DFT results

beta-SiC, Pd_Si, q = +2; DFT (r2SCAN); Pd displacement from the ideal lattice site 0.00 Å